formula; symmetry; functional; result
tetragonal ordered In0.8Al0.2P; I-4; PBEsol; "hole eff. mass (directional harmonic avg.) 0.183 m_0; shear modulus (VRH average) 34.68 GPa; VRH-averaged elastic modulus E 89.43 GPa; single-crystal elastic constant C11 109.5 GPa; single-crystal elastic constant C12 47.11 GPa"
rhombohedral SrTl2O2; R-3m; LDA; hole eff. mass (directional harmonic avg.) 0.731 m_0
rhombohedral CaCd2ZnS4; R3m; LDA; hole eff. mass (directional harmonic avg.) 0.549 m_0
cubic ZrPtGe; F-43m; rMGGAC; hole eff. mass (directional harmonic avg.) 0.394 m_0